Calculations on Y on Si's site in diamond cubic Si [Fd-3m] (net spin 1 μB at charge 0 and 0 μB at charge -1) with DD-r²SCAN (remark: from an extrapolated curve; such barriers missed their lab check, and real ones can be far lower) yield a classical activation energy for electron capture at charge 0, from the CC diagram of 0.50 eV.

With r2SCAN, we obtain for antisite gallium on the nitrogen sublattice in α-gallium nitride (net spin moment: 1 μB for charge -1, 0 μB for charge -2) (remark: the carrier changes its orbital on the way; one charge would lose its carrier to a band; from an extrapolated curve; such barriers missed their lab check, and real ones can be far lower) a ΔEb for hole capture, q = -2 (classical, from potential energy curves along the configuration coordinate) of 2.31 eV.

With DD-r²SCAN, we obtain for the nitrogen vacancy in beta-silicon nitride (N site, CN = 3 (Si), d_avg = 1.73 Å, M = 0 μB (q = +3), 1 μB (q = +2)) (remark: one charge is never the lowest (negative U); from an extrapolated curve; such barriers missed their lab check, and real ones can be far lower) a classical activation energy for electron capture at charge +3, from the CC diagram of 1.49 eV.

With r2SCAN, we obtain for a substitutional zirconium impurity at the silicon site in low quartz (silica) (net spin moment: 0 μB for charge 0, 1 μB for charge -1) (remark: the same atoms are lower as another defect; from an extrapolated curve; such barriers missed their lab check, and real ones can be far lower) a classical activation energy for electron capture at charge 0, from the CC diagram of 0.37 eV and a Marcus barrier for electron capture in charge state 0 of 0.36 eV.

Calculations on the hafnium vacancy in ferroelectric orthorhombic hafnium oxide (total magnetization (μB): 0 for q = -2, 1 for q = -3, metastable minimum for q = -3) with HSE06 (remark: a lower electronic state was found; one charge is never the lowest (negative U); one vibration describes it poorly; from an extrapolated curve; such barriers missed their lab check, and real ones can be far lower) yield a classical activation energy for electron capture at charge -2, from the CC diagram of 0.05 eV, a Marcus barrier for electron capture in charge state -2 of 0.00 eV and an Eb (Marcus), hole capture, q = -3 of 0.15 eV.

Calculations on N on O's site in beta-Ga2O3 [C2/m] (on the O site with 3 Ga neighbours at a mean 1.91 Å, net spin 0 μB at charge +3 and 1 μB at charge +2, in a metastable form at charge +3) with DD-r²SCAN (remark: one charge is never the lowest (negative U); a lower electronic state was found; from an extrapolated curve; such barriers missed their lab check, and real ones can be far lower) yield a classical activation energy for electron capture at charge +3, from the CC diagram of 1.33 eV.

Calculations on a substitutional selenium impurity at the carbon site in 4H-silicon carbide (C(h) site, total magnetization 1 μ_B (q = +1) and 0 μ_B (q = 0)) with HSE06 (remark: from an extrapolated curve; such barriers missed their lab check, and real ones can be far lower) yield a classical activation energy for electron capture at charge +1, from the CC diagram of 0.01 eV.

With HISS, we obtain for a substitutional aluminum impurity at the zinc site neighboring the oxygen vacancy in IGZO (InGaZnO4) [P2/m, #10] (ordered cation arrangement, O site bonded to 3 In and 1 Zn at 2.12 Å on average, net magnetization 0 μB (q = +3), 1 μB (q = +2)) (remark: one charge is never the lowest (negative U); the pair isn't bound at some charges; from an extrapolated curve; such barriers missed their lab check, and real ones can be far lower) a classical activation energy for electron capture at charge +3, from the CC diagram of 0.00 eV, a Marcus barrier for electron capture in charge state +3 of 0.01 eV and an Eb (Marcus), hole capture, q = +2 of 1.21 eV.

Calculations on P on O's site in bixbyite In2O3 [Ia-3] (net spin 1 μB at charge +2 and 0 μB at charge +1) with HISS (remark: it has rearranged away from the named sites; one charge is never the lowest (negative U); such barriers missed their lab check, and real ones can be far lower) yield a classical activation energy for electron capture at charge +2, from the CC diagram of 0.07 eV and a Marcus barrier for electron capture in charge state +2 of 0.09 eV.

With r2SCAN, we obtain for a substitutional rhodium impurity at the zirconium site in monoclinic zirconia [P21/c, #14] (net spin moment: 3 μB for charge +2, 2 μB for charge +1) (remark: the same atoms are lower as another defect; the host also self-traps holes; such barriers missed their lab check, and real ones can be far lower) a ΔEb for hole capture, q = +1 (classical, from potential energy curves along the configuration coordinate) of 0.12 eV.

With HISS, we obtain for the silicon vacancy in sinoite (disilicon dinitride oxide) (total magnetization (μB): 0 for q = 0, 1 for q = -1, metastable minimum for q = -1) (remark: one charge is never the lowest (negative U); such barriers missed their lab check, and real ones can be far lower) a classical activation energy for electron capture at charge 0, from the CC diagram of 1.51 eV, a Marcus barrier for electron capture in charge state 0 of 1.34 eV, a ΔEb for hole capture, q = -1 (classical, from potential energy curves along the configuration coordinate) of 1.26 eV and an Eb (Marcus), hole capture, q = -1 of 1.07 eV.

Calculations on a substitutional magnesium impurity at the hafnium site in HZO (HfZrO4) [Pc, #7] (net spin moment: 0 μB for charge 0, 1 μB for charge -1) with DD-r²SCAN (remark: the same atoms are lower as another defect; one charge is never the lowest (negative U); one vibration describes it poorly; from an extrapolated curve; such barriers missed their lab check, and real ones can be far lower) yield a classical activation energy for electron capture at charge 0, from the CC diagram of 0.00 eV and a Marcus barrier for electron capture in charge state 0 of 0.03 eV.

Calculations on nitrogen at an interstitial site in wurtzite zinc oxide [P63mc, #186] (total magnetization (μB): 1 for q = +2, 2 for q = +1, metastable minimum for q = +2) with DD-r²SCAN (remark: one charge is never the lowest (negative U); from an extrapolated curve; such barriers missed their lab check, and real ones can be far lower) yield a classical activation energy for electron capture at charge +2, from the CC diagram of 0.42 eV, a Marcus barrier for electron capture in charge state +2 of 0.57 eV and an Eb (Marcus), hole capture, q = +1 of 0.20 eV.

Calculations on a vacancy of Ge in diamond-cubic Ge [Fd-3m] (net spin 0 μB at charge 0 and 1 μB at charge -1) with HSE06 (remark: the spin is unsure; the carrier changes its orbital on the way; from an extrapolated curve; such barriers missed their lab check, and real ones can be far lower) yield a classical activation energy for electron capture at charge 0, from the CC diagram of 1.20 eV and a ΔEb for hole capture, q = -1 (classical, from potential energy curves along the configuration coordinate) of 0.32 eV.

With HSE06, we obtain for a vacancy of N in wurtzite AlN [P63mc] (net spin 0 μB at charge +1 and 1 μB at charge 0) (remark: the carrier changes its orbital on the way; from an extrapolated curve; such barriers missed their lab check, and real ones can be far lower) a classical activation energy for electron capture at charge +1, from the CC diagram of 0.05 eV.

Calculations on the oxygen vacancy in hafnon (hafnium silicate) (net spin moment: 0 μB for charge 0, 1 μB for charge -1) with HISS (remark: one charge is never the lowest (negative U); the carrier changes its orbital on the way; from an extrapolated curve; such barriers missed their lab check, and real ones can be far lower) yield a classical activation energy for electron capture at charge 0, from the CC diagram of 0.04 eV.